First-principles data

| Crystal | Symmetry | System | Method | Remark | net spin moment [μB per atom] |
|---|---|---|---|---|---|
| triclinic CuWO$_4$ (1 0 0) surface | - | 4.6-Å-thick slab | HSE | not the ground state | 0.17 |
| EuH$_2$ (0 0 1) surface | Pnma | 6.9-Å-thick slab | BEEF-vdW | - | 2.33 |
| delafossite PdCoO$_2$ (11$\bar{2}$0) surface | - | 8.4-Å-thick slab | LDA | - | 0.12 |
| Nb$_2$Mn$_3$Ge | P6$_3$/mmc | - | LDA | - | 0.46 |
| PaCl$_4$ (0 0 1) surface | I4$_1$/amd | 7.5-Å-thick slab | HISS | - | 0.20 |
| SrVZnF$_6$ (11$\bar{2}$0) surface | P312 | 5.4-Å-thick slab | r²SCAN+rVV10 | - | 0.33 |
| Fe$_2$Co$_2$PtNi (10$\bar{1}$0) surface | P$\bar{3}$m1 | 14.0-Å-thick slab | HSE | - | 1.91 |
| elpasolite K$_2$NaCrF$_6$ (1 1 0) surface | - | 11.7-Å-thick slab | r²SCAN+rVV10 | - | 0.30 |
| MnFe$_2$PdCo$_2$ | P2/m | - | r²SCAN | - | 2.36 |
| Hf$_2$VPt (1 1 0) surface | P4/mmm | 9.2-Å-thick slab | GGA-PBEsol | - | 0.18 |
| CoNi$_4$ (1 0 1) surface | I4/m | 8.8-Å-thick slab | HISS | doubtful: the cells may be in different spin or electronic states, so their differences needn't come from the stated change | 1.11 |
| HNiOCl | P63mc | (11-20) surface, 6.6 Å film | r²SCAN+rVV10 | - | 0.50 |